First-principles data

## tetragonal Sr2InAuN2 [P4mm, No. 99]
hybrid DFT (HSE06) results
remark: doubtful: it includes the strain energy of another functional's geometry
energy of mixing from SrInN and SrAuN in the P4/nmm structure: -38.15 meV/atom